r²SCAN run on Sc3AlCl3 (space group Pm-3m) finished: room-temperature resistivity = 28.5 micro-ohm cm
PBEsol run on BaFe2Al6Si3 (space group P6/mmm) finished: room-temperature resistivity = 40.4 micro-ohm cm
PBEsol run on orthorhombic Sn4YYb (space group Amm2) finished: room-temperature resistivity = 20.6 micro-ohm cm
r²SCAN run on hexagonal Sn2PbRh3 (space group P-62m) finished: room-temperature resistivity = 8.3 micro-ohm cm
PBEsol run on rhombohedral PtLi2F (space group R-3m) finished: room-temperature resistivity = 7.0 micro-ohm cm
r²SCAN run on hexagonal Y2SiI (space group P6_3/mmc) finished: room-temperature resistivity = 37.0 micro-ohm cm
PBEsol run on Nb2N3 (space group P-4m2) finished: room-temperature resistivity = 45.9 micro-ohm cm
r²SCAN run on hexagonal SnAuY (space group P6_3mc) finished: room-temperature resistivity = 49.7 micro-ohm cm
r²SCAN run on tetragonal Pt2PdMg2Na (space group P4/mmm) finished: room-temperature resistivity = 4.3 micro-ohm cm
r²SCAN run on tetragonal ThSb2 (space group P4/nmm) finished: room-temperature resistivity = 24.0 micro-ohm cm
PBEsol run on trigonal TaZr2C3 (space group P-3m1) finished: room-temperature resistivity = 18.4 micro-ohm cm
r²SCAN run on rhombohedral BeNi3Mg2 (space group R-3m) finished: room-temperature resistivity = 11.3 micro-ohm cm
PBEsol run on cubic BiBa3O (space group Pm-3m) finished: room-temperature resistivity = 38.1 micro-ohm cm
r²SCAN run on tetragonal Rh2RbP2 (space group I4/mmm) finished: room-temperature resistivity = 20.3 micro-ohm cm
PBEsol run on hexagonal Mg3N (space group P6_3/mmc) finished: room-temperature resistivity = 13.2 micro-ohm cm
PBEsol run on tetragonal MoGeSi (space group P4/nmm) finished: room-temperature resistivity = 14.5 micro-ohm cm
r²SCAN run on AcOsSi3 (space group I4mm) finished: room-temperature resistivity = 35.2 micro-ohm cm
r²SCAN run on hexagonal CdHf3B4 (space group P-6m2) finished: room-temperature resistivity = 12.9 micro-ohm cm
PBEsol run on orthorhombic Al2Ba3Ge2 (space group Immm) finished: room-temperature resistivity = 102.6 micro-ohm cm
r²SCAN run on Zr6TcAs2 (space group P-62m) finished: room-temperature resistivity = 150.2 micro-ohm cm
PBEsol run on hexagonal RuTiB (space group P-62m) finished: room-temperature resistivity = 63.8 micro-ohm cm
PBEsol run on trigonal Zr2NaCO2 (space group P-3m1) finished: room-temperature resistivity = 26.3 micro-ohm cm
r²SCAN run on tetragonal Pd5LiSe (space group P4/mmm) finished: room-temperature resistivity = 15.6 micro-ohm cm
PBEsol run on tetragonal Zr2Sb (space group I4/mmm) finished: room-temperature resistivity = 47.0 micro-ohm cm
r²SCAN run on Pt2CuIn (space group P4/mmm) finished: room-temperature resistivity = 7.4 micro-ohm cm
r²SCAN run on KCu2Te2 (space group I4/mmm) finished: room-temperature resistivity = 36.7 micro-ohm cm
PBEsol run on orthorhombic PbZr3 (space group Cmcm) finished: room-temperature resistivity = 59.1 micro-ohm cm
PBEsol run on Th2AgSi3 (space group P-6m2) finished: room-temperature resistivity = 15.6 micro-ohm cm
r²SCAN run on C15 Al2Sc (space group Fd-3m) finished: room-temperature resistivity = 16.2 micro-ohm cm
r²SCAN run on tetragonal CuNiSrAs2 (space group I-4m2) finished: room-temperature resistivity = 34.8 micro-ohm cm
PBEsol run on tetragonal Os2CaP2 (space group I4/mmm) finished: room-temperature resistivity = 21.2 micro-ohm cm
r²SCAN run on rhombohedral Ti2CN (space group R-3m) finished: room-temperature resistivity = 13.0 micro-ohm cm